zinc(II) oxide, (10-10)-oriented surface, slab thickness = 11.4 Å by PBEsol (remark: doubtful: it includes the strain energy of another functional's geometry) -> surface energy 0.9 J/m²